Calculated properties

formula & method & remark & reaction enthalpy at 298 K [eV] \\
\hline
the reaction MoCl5(g) + 5/2 Al(CH3)3(g) → Mo(s) + 5/2 Al(CH3)2Cl(g) + 5/2 CH3Cl(g) & ωB97M(2) with measured sublimation enthalpies & the same calculation in ωB97M-V missed its lab check & -2.91 \\